Calculations on CaSnAsBr3 in #156 with HSE06 yield a theoretical energy band gap of 2.01 eV. With DD-r2SCANH with spin-orbit coupling, we obtain for chalcopyrite CuAlS2 a theoretical energy band gap of 3.48 eV. In the lab, CuAlS2 (I-42d) shows a band gap of 3.5 eV (chalcopyrite, direct).